Calculated properties

Crystal & Theory & Remark & Activation energy Q for diffusion parallel to [11̄0], incl. any defect formation [eV] & Activation energy Q for diffusion parallel to [111̄], incl. any defect formation [eV] & Activation energy in the easiest direction minus the bulk value [eV] & ΔQ + E_seg for the direction of lowest activation energy, with ΔQ = Q_gb − Q_bulk [eV] \\
\hline
diffusion of C within the plane of the Σ3 (112)/[11̄0] symmetric tilt GB of FCC Rh & DFT-PBEsol & the same calculation in r2SCAN missed its lab check & 0.56 & 2.18 & -1.26 & -1.80 \\